Simulation summary

Crystal, Space group, Method, Calculated E_gap [eV]
Ge2Br3Cl, C2/m, DFT-HSE06, 3.0
NaCuMg₂F₈, Cmmm, DFT-r2SCAN, 1.7
Pb₂(IO₃)(PO₄), P2₁/c, DFT-r2SCAN, 3.7
Ga₂BiAs, R3m, DFT-HSE06, 0.0
BaAu₄In₆, P6̄m2, DFT-r2SCAN, 0.0
R-phase bismuth iron oxide, -, GW (G₀W₀@r2SCAN), 2.9
Cs₂Na₂USe₄, C2/m, DFT-HSE06, 2.6
CaCu₂AgAl₂, Cmmm, DFT-r2SCAN, 0.0